Simulation summary

Q: What does r2SCAN give for AgPdMg2 (Fm-3m)?
A: The mass density is 6.495 g/cc, the mean nearest-neighbour distance is 2.795 Å, the a-axis lattice constant is 6.454 Å and the average nearest-neighbor distance at the 8-coordinate Pd site is 2.795 Å.

Q: What does PET-OMat-S (machine-learned potential) give for BiSnAu (P3m1)?
A: The elastic stiffness c44 is 12.88 GPa, the isotropic Poisson ratio (VRH) is 0.419, the polycrystalline longitudinal elastic wave velocity vl is 2.221 km s⁻¹, the polycrystalline shear wave velocity is 0.830 km s⁻¹ and the Debye temperature (elastic) is 92.88 K.

Task: estimate the PET-OMAD-S (machine-learned potential) result for SnCuMgLi (F-43m).
Answer: incompressibility 61 GPa

Task: estimate the r²SCAN+D3(BJ) result for Al2AsPSe8 (P1) (lattice parameters set to Sc2AsPSe8 values).
Answer: lowest Γ-point phonon frequency excluding acoustic modes (imaginary reported as negative) 35.03 1/cm

Q: What does rVV10 give for CaMgK2I6 (Pm)?
A: The polycrystalline shear wave velocity is 1.227 km s⁻¹ and the Debye temperature (elastic) is 120.8 K.

Task: estimate the r2SCAN result for Ag2SiSe3 (Cmc2_1).
Answer: lowest Γ-point phonon frequency excluding acoustic modes (imaginary reported as negative) 20.32 1/cm

Q: What does PBEsol give for BaPtGa (P4/nmm)?
A: The density of states within about 0.2 eV of the Fermi energy is 0.741 states/eV per atom, the intraband plasma frequency ωp (isotropic average) is 3.710 eV, the basal-plane Drude plasma energy ħω_p is 4.073 eV, the unscreened plasma frequency along c is 2.847 eV, the ρ × λ (directional average) is 16.97 10⁻¹⁶ Ω m² and the basal-plane resistivity scaling figure of merit (ρ0λ) is 15.10 10⁻¹⁶ Ω m².

Q: What does PBEsol give for PbSnTeSe (P21/m)?
A: The heat of formation is -0.4 eV per atom.